At the PBEsol level, Al1 Co1 F6 (space group No. 148) shows a polycrystalline transverse sound velocity of 3.558 km/s and an elastic-constant Debye temperature TD of 509.3 K. According to PET-OMat-S (machine-learned potential), Al1 In2 S2 Se2 (space group No. 12) has a polycrystalline transverse sound velocity of 2.405 km/s and an elastic-constant Debye temperature TD of 279.9 K. At the PBEsol level, Br3 Fr2 I1 Tl2 (space group No. 6) shows a polycrystalline transverse sound velocity of 1.000 km/s and an elastic-constant Debye temperature TD of 94.97 K. According to optB88-vdW, C2 K1 S2 (space group No. 139) has a polycrystalline transverse sound velocity of 2.033 km/s and an elastic-constant Debye temperature TD of 235.1 K. According to HSE06, As2 Ga4 In1 P3 (space group No. 119) has a polycrystalline transverse sound velocity of 3.158 km/s and an elastic-constant Debye temperature TD of 370.3 K. According to r2SCAN, Pd3 Pt1 (space group No. 65) has a polycrystalline transverse sound velocity of 1.888 km/s and an elastic-constant Debye temperature TD of 257.4 K. At the PBEsol level, Nb1 W1 (space group No. 67) shows a polycrystalline transverse sound velocity of 2.596 km/s and an elastic-constant Debye temperature TD of 340.6 K. According to PBEsol, Au1 Rb1 S2 Zn1 (space group No. 67) has a polycrystalline transverse sound velocity of 1.230 km/s and an elastic-constant Debye temperature TD of 141.9 K. According to SevenNet-l3i5 (machine-learned potential), Ag1 Ni1 Pd3 (space group No. 15) has a polycrystalline transverse sound velocity of 2.105 km/s and an elastic-constant Debye temperature TD of 286.1 K. According to PET-OMat-S (machine-learned potential), Au2 Cr1 Fe1 Pd8 (space group No. 69) (remark: not the ground state) has a polycrystalline transverse sound velocity of 1.972 km/s and an elastic-constant Debye temperature TD of 265.4 K. At the r2SCAN level, Fe6 Si1 Sn1 (space group No. 123) (remark: doubtful: it relaxed to a cell whose proportions differ from the given one's by over 8%) shows a polycrystalline transverse sound velocity of 1.989 km/s and an elastic-constant Debye temperature TD of 288.4 K. According to PET-OMAD-S (machine-learned potential), Ba3SrN4Cl2 (space group P1) has a polycrystalline transverse sound velocity of 2.132 km/s and an elastic-constant Debye temperature TD of 252.6 K. According to PET-OMAD-S (machine-learned potential), Bi4 Mg1 Zn3 Zr4 (space group No. 107) has a polycrystalline transverse sound velocity of 1.861 km/s and an elastic-constant Debye temperature TD of 218.8 K. At the HSE06 level, Au1 La1 S2 (space group No. 51) shows a polycrystalline transverse sound velocity of 1.975 km/s and an elastic-constant Debye temperature TD of 223.0 K. According to PET-OMAD-S (machine-learned potential), Mg2Hg4Se3S3 (space group P1) has a polycrystalline transverse sound velocity of 1.491 km/s and an elastic-constant Debye temperature TD of 169.2 K. According to PBEsol, As7 P5 Ru3 (space group No. 1) has a polycrystalline transverse sound velocity of 3.716 km/s and an elastic-constant Debye temperature TD of 474.1 K.